First-principles data

LDA on r²SCAN+rVV10 geometries gives N-for-O substitution at the (100)-plane 180° ferroelectric domain wall in o-phase (Pca2_1) HfO2 (no sign change of the tetragonal X_2⁻ mode, polar layers in register, net charge -1, defect at fractional position (0.25, 0.25, 0.25) of the nonpolar parent, O site with CN = 4, wall area 51 Å² per defect) (remark: not checked against measurements; the fixed cell favours places midway through a step; uncorrected for its images' field, which can attract the wall) an energy of attraction between the defect and the domain wall (negative if they repel) of 0.099 eV. HSE06 on r²SCAN+rVV10 geometries predicts that Al in place of Hf paired with a vacancy of O at the 180° domain wall on (100) in polar orthorhombic (Pca21) Hf0.5Zr0.5O2 (with the tetragonal pattern reversed and the polar layers in register, cations ordered in planes that alternate along c, charge +1, defect at (0, 0, 0) and (0.25, -0.25, 0.25) of the non-polar parent's cell, 3-fold O site, one defect per 51 Å² of wall) (remark: not checked against measurements; the defect changes its form as the wall passes; a layer can be half reversed, so the wall's places are only nominal; the wall doesn't stay at some places; the wall slides freely from some places; uncorrected for its images' field, which can attract the wall) has an energy of attraction between the defect and the domain wall (negative if they repel) of 1.160 eV. LDA on r²SCAN+rVV10 geometries predicts that an O vacancy at the 180° domain wall on (010) in polar orthorhombic (Pca2₁) Hf0.5Zr0.5O2 (unchanged tetragonal pattern, no offset of the polar layers, alternating (001) cation layers, defect of charge +2 at (0.25, 0.75, 0.25) in the nonpolar parent's unit cell, 3-coordinated O site, one defect per 53 Å² of domain wall) (remark: not checked against measurements; the wall slides freely from some places; the wall is held partway through a step, so it depends on the defects' spacing; uncorrected for its images' field, which can attract the wall) has an energy of attraction between the defect and the domain wall (negative if they repel) of 0.619 eV.